| compound | case | method | shortest bond from adsorbate Ni to surface Si [Å] | shortest bond from adsorbate Ni to surface Ni [Å] | shortest bond from adsorbate O to surface Si [Å] | longest C-C bond length within the adsorbate [Å] | C-O bond length within the adsorbate [Å] | Ni-N bond length within the adsorbate [Å] |
|---|---|---|---|---|---|---|---|---|
| Ni(dmap) adsorbed on Ni/Si-terminated NiSi(010) (axes b < a < c) | dmap: 1-dimethylamino-2-propoxide | rev-vdW-DF2 | 2.19 | 2.45 | 1.68 | 1.53 | 1.44 | 2.06 |